Simulation summary

Within transition-state theory with Eckart tunneling on PW6B95-D3(BJ)//ωB97X-D3(BJ), Co(acac)2(g) + NH₂(g) → Co(CH₃C(O)CHC(CH₂)O)(acac)(g) + NH₃(g) (acac: acetylacetonate) (remark: not checked against measurements) is found to have a decadic logarithm of the reaction rate constant in cm³ per molecule per second at 100 °C in the high-pressure limit of -15.0, a decadic logarithm of the reaction rate constant in cm³ per molecule per second at 200 °C in the high-pressure limit of -14.7, a decadic logarithm of the reaction rate constant in cm³ per molecule per second at 300 °C in the high-pressure limit of -14.4 and a decadic logarithm of the reaction rate constant in cm³ per molecule per second at 400 °C in the high-pressure limit of -14.1. Within ωB97M-V with measured sublimation enthalpies and rev-vdW-DF2's formation energy of the solid, the reaction 2 NiCp2(g) + 3 AlI3(g) + 13/2 H2(g) → Ni2Al3(s) + 4 CpH(g) + 9 HI(g) (remark: this method missed its lab check) is found to have a reaction enthalpy at 298 K of 3.70 eV. H at an interstitial site adjacent to Ti on the Hf site in o-HfO₂ (Pca2₁) (charge +2, spin 1/2, about C1 symmetry, nucleus: Hf with 7 O at 2.11 to 2.22 Å, 2.16 Å from the atom with the most spin) was studied in HSE06 (remark: hardly checked against measurements for such a metal; the electron may be partly the host's own; the isotropic part lacks core polarization), where its ¹⁷⁷Hf HFC principal value A_ii (lowest in magnitude) equals -13.1 MHz, its hafnium-177 hyperfine interaction tensor eigenvalue with the middle absolute value equals -13.3 MHz and its principal component of A(¹⁷⁷Hf) with the largest absolute value equals -14.7 MHz. Ca on the Y site adjacent to Ca on the Y site in cubic Y₂O₃ (in its lowest form at each charge) was studied in DD-r2SCAN (remark: the pair may not be bound; not checked against measurements), where its defect relaxation volume in charge state -2 at E_F = E_VBM equals 6.9 Å³, its relaxation volume ΔV_rel of the -2 charge state, Fermi energy at the conduction band edge equals -2.5 Å³, its minimum dE_f/dε over defect orientations for biaxial tensile strain in the (001) plane, q = -2, E_F at the VBM equals -71 meV/%, its (dE_f/dε_∥)_max over orientations, (001) biaxial strain, tension positive, q = -2, E_F = E_VBM equals -65 meV/%, its rate of change of the formation energy with uniaxial-stress tensile strain along [110], q = -2, Fermi energy at the valence band edge, lowest value over orientations equals -33 meV/% and its formation energy change per unit tensile strain under [110] uniaxial stress, highest value over orientations, q = -2, E_F at the valence band maximum equals -21 meV/%.